Relaxed structures from a DFT study of these cases:
- H2 adsorbed on Si(100)-(2×1), with one H on each dimer atom, carrying the product of Si-H* + Ru(tmm)(CO)3 → Si-Ru(CO)3(tmm·H)*
- the reaction Ru(CO)3(tmm·H)* + H2 → RuH(CO)3* + tmm·H2 on Si(100)-(2×1), with one H on each dimer atom, carrying the product of Si-H* + Ru(tmm)(CO)3 → Si-Ru(CO)3(tmm·H)*
- the reaction Ru(CO)3(tmm·H)* + H2 → Ru(CO)2(tmm·H)(H2)* + CO on Si(100)-(2×1), with one H on each dimer atom, carrying the product of Si-H* + Ru(tmm)(CO)3 → Si-Ru(CO)3(tmm·H)*

They can include metastable forms and reference structures, such as a clean host or a free molecule. Learned potentials proposed many of the starting structures, and made any amorphous part.

A slab (C7H32O3RuSi56), relaxed in r2SCAN+rVV10 with the first 32 atoms held:
99
Lattice="10.8715 0 0 0 10.8715 0 0 0 30" pbc="T T F"
H 0.806 0.806 6.006
H 6.239 0.804 6
H 1.912 1.912 6.006
H 7.35 1.914 6
H 3.524 3.524 6.006
H 8.957 3.522 6
H 4.63 4.63 6.006
H 10.068 4.632 6
H 0.804 6.239 6
H 6.242 6.242 6.006
H 1.914 7.35 6
H 7.348 7.348 6.006
H 3.522 8.957 6
H 8.959 8.959 6.006
H 4.632 10.068 6
H 10.066 10.066 6.006
Si 0 0 6.928
Si 5.436 0 6.928
Si 2.718 2.718 6.928
Si 8.154 2.718 6.928
Si 0 5.436 6.928
Si 5.436 5.436 6.928
Si 2.718 8.154 6.928
Si 8.154 8.154 6.928
Si 4.077 1.359 8.287
Si 9.513 1.359 8.287
Si 1.359 4.077 8.287
Si 6.795 4.077 8.287
Si 4.077 6.795 8.287
Si 9.513 6.795 8.287
Si 1.359 9.513 8.287
Si 6.795 9.513 8.287
Si 8.131 0.021 9.647
Si 5.458 2.692 9.643
Si 10.85 2.74 9.642
Si 8.178 5.413 9.64
Si 2.695 5.46 9.646
Si 0.023 8.131 9.645
Si 5.409 8.181 9.643
Si 2.741 10.848 9.644
Si 1.359 1.358 10.917
Si 4.073 4.069 10.917
Si 6.796 6.8 10.908
Si 9.518 9.514 10.923
Si 6.786 1.351 11.085
Si 9.514 4.078 11.077
Si 1.364 6.804 11.088
Si 4.073 9.514 11.089
Si 0.01 0.001 12.242
Si 2.717 2.707 12.239
Si 5.437 5.438 12.213
Si 8.151 8.155 12.231
Si 5.422 0.001 12.499
Si 8.155 2.711 12.468
Si 0.005 5.437 12.475
Si 2.71 8.172 12.501
Si 9.584 1.283 13.715
Si 1.428 3.995 13.717
Si 6.725 4.15 13.694
Si 4.153 6.713 13.707
Si 9.447 6.873 13.712
Si 6.865 9.432 13.731
Si 3.972 1.418 13.753
Si 1.298 9.631 13.763
Si 0.5 2.204 14.931
Si 4.928 3.237 14.903
Si 3.223 4.928 14.918
Si 7.669 5.92 14.918
Si 5.964 7.604 14.918
Si 10.36 8.669 14.934
Si 8.656 10.368 14.939
Si 2.228 0.514 15.086
H 0.072 2.612 16.305
H 5.319 2.909 16.307
H 2.862 5.297 16.313
H 8.035 5.542 16.318
H 5.611 7.917 16.335
H 10.696 8.285 16.338
H 8.283 10.747 16.336
O 2.699 7.996 16.503
H 5.573 0.699 16.672
C 2.757 9.079 16.86
H 5.242 9.794 16.935
C 5.052 10.813 17.245
Ru 2.785 0.038 17.467
C 2.686 1.946 17.713
O 2.559 3.072 17.87
H 5.65 5.355 18.014
C 0.988 10.78 18.045
H 4.908 5.341 18.058
O 10.777 10.706 18.414
H 5.29 2.308 18.477
C 4.749 0.217 18.601
H 4.023 9.121 19.135
C 5.163 1.522 19.22
C 3.949 10.184 19.322
H 6.133 1.365 19.699
H 4.462 1.855 19.986
H 3.609 10.464 20.312

A slab (C7H32O3RuSi56), relaxed in r2SCAN+rVV10 with the first 32 atoms held:
99
Lattice="10.8715 0 0 0 10.8715 0 0 0 30" pbc="T T F"
H 0.806 0.806 6.006
H 6.239 0.804 6
H 1.912 1.912 6.006
H 7.35 1.914 6
H 3.524 3.524 6.006
H 8.957 3.522 6
H 4.63 4.63 6.006
H 10.068 4.632 6
H 0.804 6.239 6
H 6.242 6.242 6.006
H 1.914 7.35 6
H 7.348 7.348 6.006
H 3.522 8.957 6
H 8.959 8.959 6.006
H 4.632 10.068 6
H 10.066 10.066 6.006
Si 0 0 6.928
Si 5.436 0 6.928
Si 2.718 2.718 6.928
Si 8.154 2.718 6.928
Si 0 5.436 6.928
Si 5.436 5.436 6.928
Si 2.718 8.154 6.928
Si 8.154 8.154 6.928
Si 4.077 1.359 8.287
Si 9.513 1.359 8.287
Si 1.359 4.077 8.287
Si 6.795 4.077 8.287
Si 4.077 6.795 8.287
Si 9.513 6.795 8.287
Si 1.359 9.513 8.287
Si 6.795 9.513 8.287
Si 8.132 0.02 9.647
Si 5.459 2.69 9.642
Si 10.852 2.74 9.643
Si 8.178 5.413 9.638
Si 2.696 5.458 9.647
Si 0.023 8.132 9.644
Si 5.407 8.184 9.642
Si 2.739 10.849 9.644
Si 1.358 1.356 10.922
Si 4.073 4.062 10.918
Si 6.796 6.801 10.902
Si 9.519 9.515 10.926
Si 6.785 1.349 11.086
Si 9.515 4.078 11.075
Si 1.365 6.806 11.086
Si 4.071 9.518 11.09
Si 0.005 0.005 12.25
Si 2.72 2.699 12.248
Si 5.435 5.44 12.204
Si 8.15 8.154 12.228
Si 5.42 0.001 12.504
Si 8.156 2.71 12.464
Si 0.005 5.44 12.471
Si 2.709 8.175 12.501
Si 9.576 1.286 13.726
Si 1.431 4.002 13.71
Si 6.727 4.154 13.678
Si 4.154 6.716 13.7
Si 9.446 6.874 13.71
Si 6.863 9.428 13.727
Si 3.98 1.42 13.775
Si 1.291 9.627 13.77
Si 0.495 2.224 14.931
Si 4.938 3.256 14.902
Si 3.225 4.934 14.913
Si 7.671 5.915 14.911
Si 5.968 7.597 14.912
Si 10.347 8.672 14.938
Si 8.638 10.37 14.945
Si 2.208 0.519 15.091
H 0.092 2.648 16.308
H 5.349 2.957 16.305
H 2.863 5.294 16.31
H 8.032 5.531 16.309
H 5.611 7.898 16.326
H 10.691 8.284 16.34
H 8.241 10.743 16.334
H 5.066 0.808 16.408
H 4.989 9.918 16.37
O 2.736 7.957 16.607
C 2.687 9.043 16.949
C 4.857 10.793 17.003
Ru 2.658 0.023 17.487
C 2.856 1.933 17.746
C 0.761 0.076 17.816
O 2.933 3.057 17.92
O 10.512 0.116 18.031
H 6.856 1.67 17.967
C 5.737 10.734 18.199
H 5.754 8.624 18.407
C 6.23 1.18 18.719
C 6.094 9.582 18.784
H 5.401 1.865 18.921
H 3.512 10.489 19.085
H 2.733 10.557 19.309
H 6.814 1.063 19.632
H 6.741 9.571 19.652

A slab (C7H30O3RuSi56), relaxed in r2SCAN+rVV10 with the first 32 atoms held:
97
Lattice="10.8715 0 0 0 10.8715 0 0 0 30" pbc="T T F"
H 0.806 0.806 6.006
H 6.239 0.804 6
H 1.912 1.912 6.006
H 7.35 1.914 6
H 3.524 3.524 6.006
H 8.957 3.522 6
H 4.63 4.63 6.006
H 10.068 4.632 6
H 0.804 6.239 6
H 6.242 6.242 6.006
H 1.914 7.35 6
H 7.348 7.348 6.006
H 3.522 8.957 6
H 8.959 8.959 6.006
H 4.632 10.068 6
H 10.066 10.066 6.006
Si 0 0 6.928
Si 5.436 0 6.928
Si 2.718 2.718 6.928
Si 8.154 2.718 6.928
Si 0 5.436 6.928
Si 5.436 5.436 6.928
Si 2.718 8.154 6.928
Si 8.154 8.154 6.928
Si 4.077 1.359 8.287
Si 9.513 1.359 8.287
Si 1.359 4.077 8.287
Si 6.795 4.077 8.287
Si 4.077 6.795 8.287
Si 9.513 6.795 8.287
Si 1.359 9.513 8.287
Si 6.795 9.513 8.287
Si 8.131 0.021 9.647
Si 5.458 2.692 9.643
Si 10.851 2.74 9.642
Si 8.178 5.413 9.64
Si 2.695 5.46 9.646
Si 0.023 8.131 9.645
Si 5.409 8.182 9.643
Si 2.741 10.849 9.644
Si 1.36 1.359 10.918
Si 4.073 4.068 10.917
Si 6.797 6.8 10.907
Si 9.518 9.514 10.924
Si 6.787 1.35 11.086
Si 9.516 4.078 11.077
Si 1.364 6.803 11.088
Si 4.073 9.514 11.089
Si 0.009 0.001 12.242
Si 2.718 2.708 12.241
Si 5.437 5.437 12.211
Si 8.151 8.155 12.232
Si 5.422 0 12.5
Si 8.156 2.71 12.467
Si 0.006 5.436 12.476
Si 2.71 8.172 12.501
Si 9.584 1.283 13.715
Si 1.429 3.996 13.722
Si 6.726 4.15 13.691
Si 4.153 6.712 13.704
Si 9.447 6.873 13.712
Si 6.864 9.432 13.733
Si 3.972 1.418 13.755
Si 1.298 9.631 13.763
Si 0.5 2.203 14.933
Si 4.93 3.238 14.901
Si 3.227 4.928 14.921
Si 7.67 5.918 14.917
Si 5.964 7.601 14.918
Si 10.359 8.669 14.933
Si 8.655 10.368 14.939
Si 2.229 0.512 15.088
H 0.071 2.611 16.307
H 5.323 2.918 16.308
H 2.881 5.297 16.319
H 8.032 5.539 16.317
H 5.608 7.904 16.337
H 10.695 8.285 16.338
H 8.283 10.746 16.336
O 2.69 7.995 16.482
H 5.568 0.7 16.659
C 2.754 9.074 16.849
H 5.242 9.793 16.912
C 5.053 10.81 17.23
Ru 2.788 0.03 17.465
C 2.687 1.937 17.72
O 2.559 3.061 17.876
C 0.989 10.774 18.04
O 10.776 10.708 18.402
H 5.305 2.294 18.475
C 4.759 0.204 18.591
H 4.038 9.104 19.117
C 5.175 1.505 19.215
C 3.964 10.166 19.312
H 6.145 1.344 19.694
H 4.475 1.837 19.982
H 3.629 10.439 20.305

A slab (C3H24O3RuSi56), relaxed in r2SCAN+rVV10 with the first 32 atoms held:
87
Lattice="10.8715 0 0 0 10.8715 0 0 0 30" pbc="T T F"
H 0.806 0.806 6.006
H 6.239 0.804 6
H 1.912 1.912 6.006
H 7.35 1.914 6
H 3.524 3.524 6.006
H 8.957 3.522 6
H 4.63 4.63 6.006
H 10.068 4.632 6
H 0.804 6.239 6
H 6.242 6.242 6.006
H 1.914 7.35 6
H 7.348 7.348 6.006
H 3.522 8.957 6
H 8.959 8.959 6.006
H 4.632 10.068 6
H 10.066 10.066 6.006
Si 0 0 6.928
Si 5.436 0 6.928
Si 2.718 2.718 6.928
Si 8.154 2.718 6.928
Si 0 5.436 6.928
Si 5.436 5.436 6.928
Si 2.718 8.154 6.928
Si 8.154 8.154 6.928
Si 4.077 1.359 8.287
Si 9.513 1.359 8.287
Si 1.359 4.077 8.287
Si 6.795 4.077 8.287
Si 4.077 6.795 8.287
Si 9.513 6.795 8.287
Si 1.359 9.513 8.287
Si 6.795 9.513 8.287
Si 8.131 0.023 9.647
Si 5.457 2.694 9.643
Si 10.85 2.741 9.642
Si 8.177 5.412 9.641
Si 2.695 5.458 9.647
Si 0.025 8.132 9.644
Si 5.409 8.18 9.642
Si 2.741 10.846 9.644
Si 1.36 1.357 10.916
Si 4.076 4.071 10.923
Si 6.793 6.797 10.908
Si 9.519 9.514 10.921
Si 6.786 1.355 11.085
Si 9.516 4.079 11.078
Si 1.364 6.803 11.086
Si 4.073 9.51 11.088
Si 0.001 0.012 12.242
Si 2.715 2.705 12.241
Si 5.433 5.444 12.225
Si 8.152 8.153 12.224
Si 8.15 2.72 12.469
Si 0.004 5.442 12.476
Si 2.716 8.16 12.503
Si 5.423 10.869 12.492
Si 9.574 1.292 13.722
Si 1.436 4.008 13.714
Si 6.723 4.156 13.701
Si 4.158 6.715 13.735
Si 9.437 6.872 13.713
Si 6.868 9.432 13.714
Si 1.286 9.613 13.748
Si 3.981 1.414 13.754
Si 0.487 2.236 14.927
Si 4.947 3.216 14.918
Si 3.238 4.909 14.935
Si 7.656 5.933 14.931
Si 5.962 7.638 14.94
Si 10.347 8.67 14.931
Si 8.643 10.371 14.937
Si 2.193 0.521 15.035
H 0.099 2.637 16.315
H 5.362 2.85 16.304
H 2.858 5.25 16.332
H 8.035 5.55 16.324
H 5.624 8.019 16.342
H 10.707 8.283 16.329
H 8.25 10.744 16.326
O 2.821 7.919 16.599
H 4.246 0.045 16.89
C 2.738 9.025 16.864
Ru 2.643 0.017 17.321
C 2.902 1.895 17.726
C 0.764 0.003 17.823
O 3.072 2.987 18.003
O 10.532 0.005 18.119

A slab (C7H32O3RuSi56), relaxed in r2SCAN+rVV10 with the first 32 atoms held:
99
Lattice="10.8715 0 0 0 10.8715 0 0 0 30" pbc="T T F"
H 0.806 0.806 6.006
H 6.239 0.804 6
H 1.912 1.912 6.006
H 7.35 1.914 6
H 3.524 3.524 6.006
H 8.957 3.522 6
H 4.63 4.63 6.006
H 10.068 4.632 6
H 0.804 6.239 6
H 6.242 6.242 6.006
H 1.914 7.35 6
H 7.348 7.348 6.006
H 3.522 8.957 6
H 8.959 8.959 6.006
H 4.632 10.068 6
H 10.066 10.066 6.006
Si 0 0 6.928
Si 5.436 0 6.928
Si 2.718 2.718 6.928
Si 8.154 2.718 6.928
Si 0 5.436 6.928
Si 5.436 5.436 6.928
Si 2.718 8.154 6.928
Si 8.154 8.154 6.928
Si 4.077 1.359 8.287
Si 9.513 1.359 8.287
Si 1.359 4.077 8.287
Si 6.795 4.077 8.287
Si 4.077 6.795 8.287
Si 9.513 6.795 8.287
Si 1.359 9.513 8.287
Si 6.795 9.513 8.287
Si 8.132 0.023 9.649
Si 5.46 2.693 9.642
Si 10.85 2.738 9.644
Si 8.178 5.411 9.639
Si 2.695 5.459 9.647
Si 0.024 8.132 9.642
Si 5.408 8.182 9.643
Si 2.74 10.85 9.644
Si 1.359 1.357 10.922
Si 4.074 4.068 10.917
Si 6.793 6.795 10.904
Si 9.524 9.518 10.923
Si 6.787 1.356 11.087
Si 9.511 4.073 11.078
Si 1.361 6.804 11.085
Si 4.074 9.52 11.088
Si 2.717 2.71 12.242
Si 5.436 5.434 12.217
Si 8.152 8.153 12.215
Si 0.017 10.868 12.254
Si 5.419 0.011 12.5
Si 8.154 2.712 12.479
Si 0.001 5.436 12.47
Si 2.711 8.172 12.494
Si 9.592 1.285 13.727
Si 1.432 4.007 13.714
Si 6.716 4.149 13.709
Si 4.151 6.72 13.702
Si 9.436 6.867 13.7
Si 6.874 9.44 13.705
Si 3.964 1.427 13.763
Si 1.307 9.615 13.776
Si 0.516 2.216 14.93
Si 4.919 3.242 14.93
Si 3.219 4.944 14.928
Si 7.655 5.933 14.92
Si 5.959 7.631 14.897
Si 10.359 8.652 14.92
Si 8.661 10.355 14.927
Si 2.222 0.497 15.1
H 0.109 2.647 16.305
H 5.306 2.914 16.335
H 2.845 5.337 16.321
H 8.025 5.568 16.322
H 5.583 7.987 16.295
H 10.684 8.249 16.323
H 8.279 10.708 16.32
O 5.598 0.078 16.519
C 4.526 0.072 16.916
H 3.15 8.072 17.009
Ru 2.706 0.089 17.522
C 0.778 0.075 17.683
C 2.613 8.695 17.715
O 10.515 0.078 17.809
H 1.561 8.463 17.814
C 2.799 1.933 17.942
H 5.285 8.626 18.12
O 2.847 3.033 18.261
C 3.326 9.218 18.83
C 4.779 8.902 19.043
H 6.254 1.687 19.092
H 5.611 1.887 19.407
H 5.311 9.729 19.514
H 4.833 8.04 19.714
C 2.69 10.137 19.68
H 1.631 10.055 19.887
H 3.279 10.632 20.443

A slab (C7H32O3RuSi56), relaxed in r2SCAN+rVV10 with the first 32 atoms held:
99
Lattice="10.8715 0 0 0 10.8715 0 0 0 30" pbc="T T F"
H 0.806 0.806 6.006
H 6.239 0.804 6
H 1.912 1.912 6.006
H 7.35 1.914 6
H 3.524 3.524 6.006
H 8.957 3.522 6
H 4.63 4.63 6.006
H 10.068 4.632 6
H 0.804 6.239 6
H 6.242 6.242 6.006
H 1.914 7.35 6
H 7.348 7.348 6.006
H 3.522 8.957 6
H 8.959 8.959 6.006
H 4.632 10.068 6
H 10.066 10.066 6.006
Si 0 0 6.928
Si 5.436 0 6.928
Si 2.718 2.718 6.928
Si 8.154 2.718 6.928
Si 0 5.436 6.928
Si 5.436 5.436 6.928
Si 2.718 8.154 6.928
Si 8.154 8.154 6.928
Si 4.077 1.359 8.287
Si 9.513 1.359 8.287
Si 1.359 4.077 8.287
Si 6.795 4.077 8.287
Si 4.077 6.795 8.287
Si 9.513 6.795 8.287
Si 1.359 9.513 8.287
Si 6.795 9.513 8.287
Si 8.131 0.021 9.647
Si 5.458 2.692 9.643
Si 10.851 2.74 9.642
Si 8.178 5.413 9.64
Si 2.695 5.46 9.646
Si 0.023 8.131 9.645
Si 5.409 8.182 9.643
Si 2.741 10.849 9.644
Si 1.36 1.359 10.918
Si 4.073 4.068 10.917
Si 6.797 6.8 10.907
Si 9.518 9.514 10.923
Si 6.786 1.35 11.086
Si 9.515 4.077 11.077
Si 1.364 6.804 11.087
Si 4.073 9.514 11.089
Si 0.009 0.001 12.241
Si 2.718 2.707 12.242
Si 5.438 5.437 12.212
Si 8.151 8.155 12.232
Si 5.421 0 12.501
Si 8.155 2.711 12.467
Si 0.006 5.437 12.476
Si 2.71 8.172 12.501
Si 9.583 1.282 13.714
Si 1.429 3.997 13.721
Si 6.726 4.149 13.692
Si 4.153 6.712 13.704
Si 9.447 6.873 13.712
Si 6.864 9.432 13.733
Si 3.972 1.418 13.757
Si 1.297 9.631 13.761
Si 0.499 2.204 14.93
Si 4.93 3.238 14.904
Si 3.228 4.929 14.921
Si 7.67 5.918 14.918
Si 5.964 7.602 14.918
Si 10.359 8.669 14.933
Si 8.655 10.368 14.94
Si 2.226 0.512 15.087
H 0.069 2.61 16.304
H 5.323 2.917 16.31
H 2.88 5.299 16.319
H 8.032 5.54 16.317
H 5.608 7.906 16.337
H 10.696 8.284 16.337
H 8.283 10.747 16.337
O 2.693 7.996 16.477
H 5.562 0.701 16.69
C 2.75 9.074 16.847
H 5.235 9.793 16.939
C 5.041 10.81 17.255
Ru 2.772 0.028 17.468
C 2.67 1.936 17.713
O 2.547 3.063 17.858
C 0.974 10.756 18.041
O 10.762 10.669 18.404
H 5.271 2.295 18.507
C 4.73 0.202 18.612
H 10.579 3.124 18.988
H 4.005 9.101 19.128
C 5.137 1.503 19.244
C 3.929 10.163 19.324
H 10.465 2.733 19.609
H 6.104 1.343 19.73
H 4.43 1.832 20.005
H 3.584 10.434 20.314

A slab (C7H30O3RuSi56), relaxed in r2SCAN+rVV10 with the first 32 atoms held:
97
Lattice="10.8715 0 0 0 10.8715 0 0 0 30" pbc="T T F"
H 0.806 0.806 6.006
H 6.239 0.804 6
H 1.912 1.912 6.006
H 7.35 1.914 6
H 3.524 3.524 6.006
H 8.957 3.522 6
H 4.63 4.63 6.006
H 10.068 4.632 6
H 0.804 6.239 6
H 6.242 6.242 6.006
H 1.914 7.35 6
H 7.348 7.348 6.006
H 3.522 8.957 6
H 8.959 8.959 6.006
H 4.632 10.068 6
H 10.066 10.066 6.006
Si 0 0 6.928
Si 5.436 0 6.928
Si 2.718 2.718 6.928
Si 8.154 2.718 6.928
Si 0 5.436 6.928
Si 5.436 5.436 6.928
Si 2.718 8.154 6.928
Si 8.154 8.154 6.928
Si 4.077 1.359 8.287
Si 9.513 1.359 8.287
Si 1.359 4.077 8.287
Si 6.795 4.077 8.287
Si 4.077 6.795 8.287
Si 9.513 6.795 8.287
Si 1.359 9.513 8.287
Si 6.795 9.513 8.287
Si 8.132 0.023 9.649
Si 5.459 2.693 9.642
Si 10.85 2.738 9.644
Si 8.178 5.411 9.639
Si 2.695 5.459 9.647
Si 0.024 8.132 9.642
Si 5.408 8.182 9.643
Si 2.74 10.85 9.644
Si 1.359 1.357 10.922
Si 4.074 4.067 10.918
Si 6.793 6.795 10.904
Si 9.524 9.517 10.923
Si 6.787 1.356 11.088
Si 9.511 4.073 11.078
Si 1.361 6.804 11.085
Si 4.074 9.52 11.088
Si 2.717 2.709 12.243
Si 5.436 5.434 12.218
Si 8.151 8.153 12.214
Si 0.017 10.868 12.253
Si 5.418 0.012 12.499
Si 8.154 2.712 12.48
Si 0.001 5.435 12.47
Si 2.711 8.172 12.494
Si 9.592 1.285 13.727
Si 1.431 4.006 13.714
Si 6.716 4.15 13.71
Si 4.15 6.72 13.701
Si 9.435 6.867 13.7
Si 6.874 9.44 13.703
Si 3.964 1.426 13.764
Si 1.307 9.615 13.776
Si 0.517 2.215 14.931
Si 4.919 3.243 14.931
Si 3.219 4.944 14.929
Si 7.654 5.933 14.921
Si 5.958 7.632 14.896
Si 10.358 8.652 14.919
Si 8.661 10.355 14.926
Si 2.223 0.495 15.102
H 0.109 2.646 16.305
H 5.306 2.915 16.336
H 2.845 5.337 16.321
H 8.022 5.572 16.324
H 5.583 7.988 16.294
H 10.682 8.248 16.322
H 8.278 10.708 16.319
O 5.601 0.083 16.535
C 4.526 0.07 16.926
H 3.153 8.067 16.993
Ru 2.703 0.08 17.523
C 0.774 0.068 17.68
C 2.612 8.685 17.7
O 10.511 0.073 17.805
H 1.559 8.451 17.79
C 2.79 1.924 17.947
H 5.283 8.627 18.118
O 2.834 3.024 18.266
C 3.317 9.201 18.822
C 4.768 8.883 19.042
H 5.295 9.701 19.535
H 4.819 8.007 19.695
C 2.674 10.112 19.676
H 1.614 10.027 19.874
H 3.256 10.603 20.447

A slab (C6H32O2RuSi56), relaxed in r2SCAN+rVV10 with the first 32 atoms held:
97
Lattice="10.8715 0 0 0 10.8715 0 0 0 30" pbc="T T F"
H 0.806 0.806 6.006
H 6.239 0.804 6
H 1.912 1.912 6.006
H 7.35 1.914 6
H 3.524 3.524 6.006
H 8.957 3.522 6
H 4.63 4.63 6.006
H 10.068 4.632 6
H 0.804 6.239 6
H 6.242 6.242 6.006
H 1.914 7.35 6
H 7.348 7.348 6.006
H 3.522 8.957 6
H 8.959 8.959 6.006
H 4.632 10.068 6
H 10.066 10.066 6.006
Si 0 0 6.928
Si 5.436 0 6.928
Si 2.718 2.718 6.928
Si 8.154 2.718 6.928
Si 0 5.436 6.928
Si 5.436 5.436 6.928
Si 2.718 8.154 6.928
Si 8.154 8.154 6.928
Si 4.077 1.359 8.287
Si 9.513 1.359 8.287
Si 1.359 4.077 8.287
Si 6.795 4.077 8.287
Si 4.077 6.795 8.287
Si 9.513 6.795 8.287
Si 1.359 9.513 8.287
Si 6.795 9.513 8.287
Si 8.128 0.024 9.646
Si 5.458 2.693 9.646
Si 10.85 2.739 9.64
Si 8.178 5.412 9.642
Si 2.696 5.458 9.646
Si 0.023 8.13 9.644
Si 5.411 8.18 9.641
Si 2.744 10.848 9.644
Si 1.364 1.363 10.913
Si 4.074 4.071 10.922
Si 6.792 6.797 10.91
Si 9.512 9.513 10.917
Si 6.789 1.355 11.091
Si 9.512 4.07 11.079
Si 1.361 6.797 11.085
Si 4.085 9.518 11.087
Si 0.007 0.004 12.223
Si 2.717 2.711 12.244
Si 5.439 5.435 12.225
Si 8.143 8.158 12.229
Si 5.429 0.007 12.507
Si 8.155 2.712 12.483
Si 0.003 5.425 12.475
Si 2.722 8.164 12.483
Si 9.599 1.279 13.717
Si 1.428 3.993 13.732
Si 6.717 4.148 13.718
Si 4.155 6.72 13.713
Si 9.432 6.857 13.695
Si 6.874 9.439 13.743
Si 1.305 9.622 13.72
Si 3.966 1.42 13.756
Si 0.515 2.189 14.944
Si 4.922 3.229 14.934
Si 3.222 4.937 14.935
Si 7.653 5.934 14.934
Si 5.949 7.632 14.939
Si 10.382 8.643 14.882
Si 8.693 10.352 14.936
Si 2.226 0.477 15.071
H 0.084 2.598 16.317
H 5.307 2.888 16.337
H 2.854 5.34 16.327
H 8.037 5.562 16.329
H 5.565 7.979 16.342
H 10.751 8.23 16.272
H 8.391 10.714 16.349
H 2.563 9.2 16.471
O 5.809 0.038 16.939
H 3.016 8.936 17.127
C 4.676 10.81 17.092
Ru 2.82 10.713 17.384
C 2.733 1.679 17.707
H 10.778 10.131 17.65
O 2.673 2.801 17.928
H 0.883 7.946 18.123
C 0.697 10.615 18.212
H 0.485 0.764 18.506
C 1.344 8.315 19.039
C 1.538 9.806 19.016
H 2.28 7.783 19.213
C 2.653 10.369 19.662
H 0.667 8.078 19.864
H 2.622 0.514 20.032
H 3.35 9.709 20.162

A slab (C6H32O2RuSi56), relaxed in r2SCAN+rVV10 with the first 32 atoms held:
97
Lattice="10.8715 0 0 0 10.8715 0 0 0 30" pbc="T T F"
H 0.806 0.806 6.006
H 6.239 0.804 6
H 1.912 1.912 6.006
H 7.35 1.914 6
H 3.524 3.524 6.006
H 8.957 3.522 6
H 4.63 4.63 6.006
H 10.068 4.632 6
H 0.804 6.239 6
H 6.242 6.242 6.006
H 7.348 7.348 6.006
H 1.914 7.35 6
H 3.522 8.957 6
H 8.959 8.959 6.006
H 4.632 10.068 6
H 10.066 10.066 6.006
Si 0 0 6.928
Si 5.436 0 6.928
Si 2.718 2.718 6.928
Si 8.154 2.718 6.928
Si 0 5.436 6.928
Si 5.436 5.436 6.928
Si 2.718 8.154 6.928
Si 8.154 8.154 6.928
Si 4.077 1.359 8.287
Si 9.513 1.359 8.287
Si 1.359 4.077 8.287
Si 6.795 4.077 8.287
Si 4.077 6.795 8.287
Si 9.513 6.795 8.287
Si 1.359 9.513 8.287
Si 6.795 9.513 8.287
Si 8.128 0.024 9.646
Si 5.458 2.694 9.646
Si 10.85 2.74 9.64
Si 8.178 5.413 9.643
Si 2.696 5.458 9.646
Si 0.023 8.13 9.644
Si 5.411 8.18 9.641
Si 2.744 10.849 9.644
Si 1.364 1.363 10.914
Si 4.074 4.072 10.922
Si 6.792 6.797 10.911
Si 9.512 9.513 10.918
Si 6.789 1.356 11.091
Si 9.512 4.071 11.079
Si 1.361 6.798 11.086
Si 4.084 9.518 11.088
Si 0.007 0.004 12.224
Si 2.717 2.712 12.245
Si 5.438 5.435 12.225
Si 8.143 8.159 12.229
Si 5.428 0.008 12.508
Si 8.154 2.713 12.483
Si 0.003 5.426 12.475
Si 2.721 8.165 12.483
Si 9.598 1.28 13.716
Si 1.429 3.994 13.731
Si 6.717 4.149 13.719
Si 4.155 6.72 13.713
Si 9.431 6.858 13.696
Si 6.874 9.44 13.742
Si 1.305 9.623 13.722
Si 3.965 1.42 13.757
Si 0.515 2.19 14.942
Si 4.922 3.23 14.934
Si 3.222 4.938 14.934
Si 7.653 5.935 14.934
Si 5.948 7.633 14.939
Si 10.381 8.644 14.884
Si 8.691 10.353 14.936
Si 2.225 0.478 15.072
H 0.084 2.6 16.315
H 5.308 2.889 16.337
H 2.854 5.342 16.326
H 8.037 5.563 16.33
H 5.564 7.981 16.342
H 10.75 8.231 16.273
H 8.387 10.716 16.349
H 2.556 9.207 16.493
O 5.798 0.032 16.951
C 4.665 10.814 17.106
H 3 8.951 17.157
Ru 2.806 10.73 17.392
H 10.761 10.16 17.625
C 2.73 1.699 17.699
O 2.678 2.824 17.911
H 0.862 7.978 18.137
C 0.673 10.649 18.191
H 0.459 0.804 18.466
C 1.499 9.85 19.019
C 1.299 8.36 19.06
H 2.229 7.828 19.267
C 2.605 10.418 19.674
H 0.599 8.137 19.869
H 2.571 0.568 20.031
H 3.293 9.764 20.195
